Calculated properties

Calculations on TiHg3Se2F6 (space group #164) with r2SCAN+D4 yield a total magnetic moment per atom of 0.00 μB per atom.

With r2SCAN+rVV10, we obtain for Al2NaKTe4 (space group #82) a total magnetic moment per atom of 0.00 μB per atom.

Calculations on InNdSrO4 (space group #36) with r2SCAN meta-GGA (remark: 4f moments left out) yield a total magnetic moment per atom of 0.00 μB per atom.

With r2SCAN+rVV10, we obtain for Cd(BH4)2 (space group I41/acd) a total magnetic moment per atom of 0.00 μB per atom.